DFT results

formula	symmetry	theory	result
AuAsOSe	P21, no. 4	DFT (r2SCAN)	hole mass (along a) 0.77 m_e; hole mass (along b) 2.9 m_e
Y2Te3	Fddd	r²SCAN+rVV10	hole mass (along a) 0.49 m_e; hole mass (along b) 0.50 m_e; hole mass (along c) 0.53 m_e